Calculated properties

LiVSiO4 [Pnma] by r²SCAN+U -> shear modulus of elasticity 78 GPa, elastic modulus (E) 197 GPa
Cu3Th [No. 63] by DFT-r2SCAN -> volume per atom 17 A^3/atom
Cl6Na2Th [No. 136] by DD-r²SCANH with spin-orbit coupling -> calculated band gap 8.4 eV
Al4CON2 [I-42m] by DFT-HSE06 -> calculated band gap 3.0 eV
AlLa3O6 [No. 36], ion: O, by: vacancy, directions: 3 by a learned potential (on structures that it relaxed and DFT didn't) -> O vacancy migration barrier for 3D diffusion (machine-learning potential) 1.89 eV
Cd8PtTe32Zn23 [No. 111] by r²SCAN+rVV10 -> ΔEf -0.5 eV atom⁻¹
Be2N2Sr [No. 140] by DFT-HSE06 -> calculated smallest direct gap 3.19 eV, calculated band gap with SOC 3.07 eV, density 3.77 g/cm3, energy relative to the most stable decomposition products -121 meV/atom
Ba8Ga16O41Sr8 [No. 1], spin polarisation off by DFT-r2SCAN -> volume per atom 15 A^3/atom
Ir2MgPr2 [No. 71], neutral V_{Pr} by DFT-r2SCAN (remark: 4f moments left out) -> change in total supercell magnetisation on introducing a vacancy 0.00 Bohr magnetons
Ga3Lu5 [No. 193], (10-12) surface plane by DFT-r2SCAN -> surface energy per unit area 1.2 J/m2
B8O [No. 8] by r²SCAN+rVV10 -> calculated band gap 2.5 eV
As3CV5 [No. 193], (11-22) surface plane by DFT-r2SCAN -> workfunction 4.3 eV